First-principles data

Crystal; Symmetry; System; Functional; Voronoi spin population of the atom [electrons]
diamond cubic Si; Fd-3m; Al on Si's site next to Ga on Si's site, charge -1, spin 1/2, about C3v symmetry, nucleus: Si with 4 Si at 2.35 to 2.36 Å, 6.09 Å from the atom with the most spin, mean of 3 alike; r²SCAN on HSE06 geometries; 0.026